According to PBEsol on HSE06 bands, electrons in ScRhF6 [R-3] (remark: The power factor isn't converged with the carriers' mesh of wavevectors; At their thermal speed the carriers would travel less than 0.5 nm between collisions, so transport in bands, which the calculation assumes, doesn't hold) has a highest phonon energy ħω_max of 83 meV.
According to PBEsol on HSE06 bands, electrons in the conduction band of In₇GaP₈ [F4̄3m] has a highest phonon energy ħω_max of 43 meV.
At the PBEsol+SOC level, HfTi₇N₈ [Fm3̄m] shows a highest phonon energy ħω_max of 83 meV.
According to DFT (r2SCAN), TaGa₂Al [I4̄m2] has a highest phonon energy ħω_max of 41 meV.